Simulation summary

Crystal, Space group, Case, Functional, Theoretical band-gap energy [eV], measured
alpha-tin selenide, Pnma, -1.2% equibiaxial strain in (100), rev-vdW-DF2, 0.43, "unstrained SnSe (B29, Pnma): band gap = 0.88 eV"